At the r2SCAN meta-GGA level, Na on an interstitial site at the Te core of the interstitial-type Frank partial dislocation in cubic cadmium telluride CdTe (F4̄3m) (Burgers vector 1/3⟨111⟩, line along ⟨110⟩, fault plane (111), lowest core structure found, one defect per 18.5 Å of line) shows a shortest bond length of Na at the dislocation core in the +1 charge state of 3.11 Å, a Löwdin Q(Na), core site, charge state +1 of 0.64 e, a distance of the lowest-energy site from the dislocation core centre, charge state +1 of 0.3 Å and a ΔV/V (Voronoi) of its most favorable site in the clean core (q = +1) of 6.9 %.